DFT results

When inverse Heusler CoTi₂Si ((001) biaxial strain, ε = +2%) is calculated with DFT (LDA), the magnetic moment per atom is 0.73 μB/atom.